Task: estimate the r²SCAN+rVV10 result for potassium niobate (010) (Amm2)/calcium stannate (001) (Pnma).
Answer: separation work 2.57 J/m^2, shortest interatomic distance across the interface 2.05 Å and interface dipole 0.152 eV

Task: estimate the r²SCAN+rVV10 result for Cr(110) on N-ended TaN(10−12) (tungsten carbide structure).
Answer: ideal work of separation (W_sep) 3.33 J/m^2, adhesion work (no more than twice the surface energy of the metal) 3.33 J/m^2, θc 86.4 deg and interface spacing 1.34 Å

Q: What does r²SCAN+rVV10 with HSE06 band edges give for arsenic telluride (001) (C2/m) with a magnesium stannide (111) (Fm-3m) overlayer?
A: The valence band offset Ev(Mg2Sn) − Ev(As2Te3) is 0.517 eV and the conduction band offset Ec(Mg2Sn) − Ec(As2Te3) is -0.107 eV.

Task: estimate the r2SCAN result for DyAl2Si (Cmcm, no. 63).
Answer: ρ 5.46 g/cm^3, formation energy ΔEcp relative to the most competing phases 126 meV/atom and N(EF) 0.38 per eV per atom

Task: estimate the r2SCAN result for BeAl2O4 (Pnma) (partner: Ni(111)).
Answer: W_adh with Ni(111) (DFT, r²SCAN) 0.89 J/m^2, adhesion-to-cohesion ratio for contact with nickel (111) at the r²SCAN level 0.21 and r²SCAN-calculated excess energy per unit area of the interface with Ni(111) 3.40 J/m^2

Q: What does r²SCAN+rVV10 give for palladium(100) (Fm-3m)/barium zirconate (100) (Pm-3m) (remark: this method failed a lab check: work of separation)?
A: The separation work is 1.49 J/m^2.

Task: estimate the r²SCAN+rVV10 result for LaZn5(11-21) (P6/mmm)/MgAu(110) (Pm-3m).
Answer: separation work 1.93 J/m^2, shortest interatomic distance across the interface 2.48 Å and ΔΦ (LaZn5 relative to MgAu) -0.290 eV

Q: What does r²SCAN+rVV10 give for the cadmium(0001)/ML tin selenide contact?
A: The unrelaxed separation energy per unit area is 0.552 J/m^2, the interface distance d is 3.15 Å, the contact work function is 3.92 eV and the vacuum-level shift ΔE_vac upon sheet adsorption is 0.0246 eV.